Calculations on Ba₂Cu₂PAs (space group #38) with PBEsol yield a V/N of 23.6 Å3/atom.
With r2SCAN, we obtain for In₃Al₂As₂Sb₃ (space group #8) a lattice constant a of 7.590 angstrom, a b of 4.389 angstrom and a length of lattice vector c of 18.27 angstrom.